Simulation summary

Crystal & Case & Method & VBM depth below vacuum [eV] \\
\hline
half-Heusler NbRuSb (110) surface & slab thickness = 8.7 Å & PBE & 4.18 \\